{"formula": "ZnTe", "sg": "P6₄22", "case": "uniaxial [11̄00] strain of -0.8%", "xc": "DFT (r2SCAN)", "energy relative to the unstrained cell [meV/atom]": 0.440, "uniaxial stress, positive in tension [GPa]": -0.602}
{"formula": "InPd₃", "sg": "Pm3̄m", "case": "uniaxial [001] strain of +1%", "xc": "PET-OMAD-S (machine-learned potential)", "energy relative to the unstrained cell [meV/atom]": 0.263, "uniaxial stress, positive in tension [GPa]": 0.575}
{"formula": "HgSb₂Se₂Cl₂", "sg": "C2/m", "case": "+0.8% (001) biaxial strain", "xc": "PET-OMAD-S+D3(BJ) (machine-learned potential)", "energy relative to the unstrained cell [meV/atom]": 0.585, "mean in-plane stress, positive in tension [GPa]": 0.438}
{"formula": "SnPb₂S₂Te", "sg": "P3̄m1", "case": "uniaxial [0001] strain of +2.4%", "xc": "DFT (PBEsol)", "energy relative to the unstrained cell [meV/atom]": 2.253, "uniaxial stress, positive in tension [GPa]": 1.164}
{"formula": "coesite (SiO2)", "sg": "C2/c", "case": "+0.5% biaxial strain in the (010) plane", "xc": "non-SCC DFTB (tight binding)", "energy relative to the unstrained cell [meV/atom]": 0.423, "mean in-plane stress, positive in tension [GPa]": 1.235}
{"formula": "2H-WS₂", "sg": "P6₃/mmc", "case": "strained +1.12% in shear between [112̄0] and [0001]", "xc": "rVV10", "energy relative to the unstrained cell [meV/atom]": 0.106, "shear stress [GPa]": 0.160}
{"formula": "PtVGe", "sg": "P2₁/m", "case": "+3% (100) biaxial strain", "xc": "PET-OMat-S (machine-learned potential)", "energy relative to the unstrained cell [meV/atom]": 16.39, "mean in-plane stress, positive in tension [GPa]": 5.461}
{"formula": "MgZn2S2Se", "sg": "I-4m2", "case": "+1.5% shear strain between [110] and [001]", "xc": "PET-MAD-S 1.6 (machine-learned potential)", "energy relative to the unstrained cell [meV/atom]": 0.571, "shear stress [GPa]": 0.566}
{"formula": "RbBrF₆", "sg": "R3̄m", "case": "+3% (101̄0) biaxial strain, out-of-plane dimension fixed", "xc": "PET-OMat-S (machine-learned potential)", "energy relative to the unstrained cell [meV/atom]": 2.840, "mean in-plane stress, positive in tension [GPa]": 0.757}
{"formula": "Cr2Ir", "sg": "Cmcm", "case": "+2.25% shear strain between [100] and [010]", "xc": "PET-OMat-S (machine-learned potential)", "energy relative to the unstrained cell [meV/atom]": 2.444, "shear stress [GPa]": 2.728}
{"formula": "ZnMg₂O₃", "sg": "P6̄m2", "case": "+1% (0001) biaxial strain", "xc": "DFT (PBEsol)", "energy relative to the unstrained cell [meV/atom]": 1.519, "mean in-plane stress, positive in tension [GPa]": 2.330}
{"formula": "CrInO₂", "sg": "R3̄m", "case": "+1.5% (112̄0) biaxial strain, out-of-plane dimension fixed", "xc": "MACE-MPA-0 (machine-learned potential)", "energy relative to the unstrained cell [meV/atom]": 5.987, "mean in-plane stress, positive in tension [GPa]": 4.462}
{"formula": "GaAl7N8", "sg": "Cmmm", "case": "-1% biaxial strain in the (001) plane", "xc": "DFT (r2SCAN)", "energy relative to the unstrained cell [meV/atom]": 3.959, "mean in-plane stress, positive in tension [GPa]": -7.370}
{"formula": "antiperovskite InTi₃N", "case": "-1% (001) biaxial strain", "xc": "DFT (PBEsol)", "energy relative to the unstrained cell [meV/atom]": -0.345, "mean in-plane stress, positive in tension [GPa]": -0.514}
{"formula": "SnZr₂S₂Se₄", "sg": "P3m1", "case": "uniaxial [112̄0] strain of +1.2%", "xc": "r2SCAN+D3(BJ)", "energy relative to the unstrained cell [meV/atom]": 1.258, "uniaxial stress, positive in tension [GPa]": 1.341}
{"formula": "Zr2Fe2Al", "sg": "Immm", "case": "-3% uniaxial strain along [100]", "xc": "EAM (force field)", "energy relative to the unstrained cell [meV/atom]": 3.561, "uniaxial stress, positive in tension [GPa]": -2.184}
{"formula": "ZrSiC₂", "sg": "P3m1", "case": "+1.2% (0001) biaxial strain", "xc": "DFT (PBEsol)", "energy relative to the unstrained cell [meV/atom]": 2.282, "mean in-plane stress, positive in tension [GPa]": 2.391}
{"formula": "PtSnS₂TeSe", "sg": "C2/m", "case": "uniaxial [010] strain of -2.4%", "xc": "rVV10", "energy relative to the unstrained cell [meV/atom]": 3.688, "uniaxial stress, positive in tension [GPa]": -2.041}
{"formula": "orthorhombic Sb₂Se₃", "sg": "Pnma", "case": "uniaxial [001] strain of +1%", "xc": "MACE-MPA-0+D3(BJ) (machine-learned potential)", "energy relative to the unstrained cell [meV/atom]": 0.300, "uniaxial stress, positive in tension [GPa]": 0.343}
{"formula": "GeSi₁₀C", "sg": "P3m1", "case": "-3% (0001) biaxial strain", "xc": "GFN1-xTB (tight binding)", "energy relative to the unstrained cell [meV/atom]": 23.61, "mean in-plane stress, positive in tension [GPa]": -6.163}
{"formula": "orthorhombic perovskite ZrSrO₃", "sg": "Pnma", "case": "-1% (001) biaxial strain", "xc": "DFT (PBEsol)", "energy relative to the unstrained cell [meV/atom]": 2.393, "mean in-plane stress, positive in tension [GPa]": -2.817}
{"formula": "CsHS", "sg": "P2₁/m", "case": "-1% (010) biaxial strain", "xc": "DFT (PBEsol)", "energy relative to the unstrained cell [meV/atom]": 0.354, "mean in-plane stress, positive in tension [GPa]": -0.198}
{"formula": "AlNaRbCsH₆", "sg": "F4̄3m", "case": "+0.5% (001) biaxial strain", "xc": "AM05", "energy relative to the unstrained cell [meV/atom]": 0.100, "mean in-plane stress, positive in tension [GPa]": 0.216}
{"formula": "FeSi", "sg": "Pm3̄m", "case": "-1% (111) biaxial strain", "xc": "PET-MAD-S 1.6 (machine-learned potential)", "energy relative to the unstrained cell [meV/atom]": 3.349, "mean in-plane stress, positive in tension [GPa]": -5.406}
{"formula": "CdRbClBr₂", "sg": "P2₁/m", "case": "-0.75% (001) biaxial strain", "xc": "DFT (PBEsol)", "energy relative to the unstrained cell [meV/atom]": 0.254, "mean in-plane stress, positive in tension [GPa]": -0.160}
{"formula": "MoSTe", "sg": "Cm", "case": "uniaxial [010] strain of -3%", "xc": "rVV10", "energy relative to the unstrained cell [meV/atom]": 9.556, "uniaxial stress, positive in tension [GPa]": -4.625}
{"formula": "ordered ZnGe₀.₅Si₀.₅N₂", "sg": "I4̄2m", "case": "under uniaxial strain of -3% in the [001] direction, other dimensions fixed", "xc": "PET-OMat-S (machine-learned potential)", "energy relative to the unstrained cell [meV/atom]": 8.760, "uniaxial stress, positive in tension [GPa]": -8.631}
{"formula": "Al₂InP₃", "sg": "P3m1", "case": "+0.5% (0001) biaxial strain", "xc": "GFN1-xTB (tight binding)", "energy relative to the unstrained cell [meV/atom]": 0.481, "mean in-plane stress, positive in tension [GPa]": 0.660}
{"formula": "ZnAgAsO₄", "sg": "I4̄", "case": "+1.5% (001) biaxial strain, out-of-plane dimension fixed", "xc": "MACE-MPA-0 (machine-learned potential)", "energy relative to the unstrained cell [meV/atom]": 2.662, "mean in-plane stress, positive in tension [GPa]": 1.770}
{"formula": "PbNb2O6", "sg": "C2/m", "case": "-3% biaxial strain in the (001) plane", "xc": "DFT (r2SCAN)", "energy relative to the unstrained cell [meV/atom]": 16.16, "mean in-plane stress, positive in tension [GPa]": -5.769}
{"formula": "Y₂Ba₂O₅", "sg": "C2/m", "case": "under uniaxial strain of -4.5% in the [100] direction, other dimensions fixed", "xc": "BEEF-vdW", "energy relative to the unstrained cell [meV/atom]": 18.25, "uniaxial stress, positive in tension [GPa]": -7.251}
{"formula": "CaMgO₂", "sg": "R3̄m", "case": "-2.4% (0001) biaxial strain, out-of-plane dimension fixed", "xc": "DFT (r2SCAN)", "energy relative to the unstrained cell [meV/atom]": 14.43, "mean in-plane stress, positive in tension [GPa]": -8.822}